Calculated properties

| formula | space group | system | method | remark | result | lab value |
|---|---|---|---|---|---|---|
| LaIr2B2N | I4/mmm, No. 139 | uniaxial [001] strain of +0.8% | r2SCAN meta-GGA | without LO-TO splitting | highest optical phonon frequency at Γ 1046 1/cm | - |
| NbRuNiCu | Pmmm, No. 47 | - | HSEsol | - | atomic volume 12.8 Å³ per atom | - |
| MgCuF4 | P21/c, No. 14 | - | HISS | - | largest local spin magnetic moment μ_spin 0.865 Bohr magnetons | - |
| thallium hexafluoroarsenate | R-3, No. 148 | under biaxial strain of -3% in the (11-20) plane | DFT (PBEsol) | - | lowest ω_opt(Γ) (< 0 if imaginary) 30.68 1/cm; relative permittivity ε_r (electronic contribution, averaged over directions) 2.487; n_∞ (orientational average) 1.577 | - |
| BaSnO3 | R-3 | - | DFT (PBEsol) | without LO-TO splitting | highest optical phonon frequency at Γ 588 1/cm | BaSnO3 (cubic perovskite, Pm-3m): highest zone-centre phonon 723 cm⁻¹ (single crystal, LO3 mode, flux-grown, far-IR spectroscopy) |
| YGa2Cu3O6 | C2/m, No. 12 | - | AM05 | doubtful: it includes the strain energy of another functional's geometry | E_mix (ref. YCuO2 and GaCuO2, both R-3m) 54.89 meV per atom | - |
| KMg4Sb3 | P4/mmm, No. 123 | - | DFT (PBEsol) | - | ΔE_f -0.45 eV atom⁻¹ | - |
| Al2Cu | Pmmm | - | DFT (PBEsol) | - | near-Fermi-level density of states (DOS, window half-width ≈ 0.2 eV) 0.305 states/eV per atom | - |
| ScZrAl4 | F-43m, No. 216 | - | r2SCAN meta-GGA | - | ΔE_f -0.58 eV atom⁻¹ | - |
| V2Al | I4/mmm, No. 139 | - | MACE-MPA-0 (machine-learned potential) | - | single-crystal elastic constant C44 99.38 GPa; isotropic Poisson ratio (VRH) 0.287; polycrystalline longitudinal elastic wave velocity v_l 6.831 km s⁻¹; v_t (polycrystal) 3.731 km s⁻¹; θ_D from the mean sound velocity 513.1 K | - |
| Ti2ZnGe3 | Amm2, No. 38 | under biaxial strain of -2% in the (100) plane | PET-OMAD-S (machine-learned potential) | - | E_strain 7.690 meV per atom; direction-averaged in-plane stress σ_ip (positive for tension) -4.118 GPa | - |
| Mo3Ir | Pm-3n, No. 223 | uniaxial [111] strain of +1% | HSE06 hybrid DFT | without LO-TO splitting | highest optical phonon frequency at Γ 214 1/cm | - |
| NbVO5 | Ama2 | - | HSE03 | - | calculated E_gap 3.31 eV | - |
| TlTeH | P-1 | -0.8% biaxial strain in the (100) plane | r2SCAN+rVV10 | without LO-TO splitting | highest optical phonon frequency at Γ 4335 1/cm | - |
| Ni2Au | I4/mmm, No. 139 | - | HSE12 | doubtful: it relaxed to a cell whose proportions differ from the given one's by over 8% | calculated E_gap 0.00 eV | - |
| Ba2H2O2ClBr | P3m1 | - | DFT (PBEsol) | - | average electron effective mass 0.39 m₀ | - |
| BaSr2CaSe4 | P2/m, No. 10 | at the lattice parameters of BaSr2CaTe4 | HSE06 hybrid DFT | - | calculated E_gap 2.93 eV | - |
| SrZn2TeO6 | R-3, No. 148 | - | r2SCAN meta-GGA | - | ΔE_f -1.83 eV atom⁻¹ | - |
| RbAu2PTe4 | I222, No. 23 | - | HISS+SOC | - | lowest ω_opt(Γ) (< 0 if imaginary) 11.63 1/cm | - |
| B2 CoAl | Pm-3m | - | DFT-LDA | without LO-TO splitting | highest optical phonon frequency at Γ 351 1/cm | - |
| Sr2Cu | Pnnm, No. 58 | - | DFT (PBEsol) | - | ΔE_f 0.05 eV atom⁻¹ | - |
| Zr4CB3 | P2/m, No. 10 | - | MACE-MPA-0 (machine-learned potential) | - | atomic volume 14.0 Å³ per atom | - |
| Ti2RhPtIn2 | P-6m2, No. 187 | - | DFT (PBEsol) | - | lowest ω_opt(Γ) (< 0 if imaginary) 33.48 1/cm | - |
| Ru3Ni | P-6m2, No. 187 | - | DFT (PBEsol) | without LO-TO splitting | highest optical phonon frequency at Γ 283 1/cm | - |